Within learned potential, on a structure that it relaxed and DFT didn't, the (110) surface of Heusler Co2NbAl (Fm-3m) (slab: large) is found to have a C adsorption energy from a machine-learned potential (geometry optimized with that potential, not DFT) of 0.956 eV, an E_ads of CH3 (MLIP energy and geometry, no DFT relaxation) of 0.10 eV and an adsorption energy difference (C minus CH3) from a machine-learning interatomic potential at its own optimized geometry without DFT reoptimization of 0.86 eV.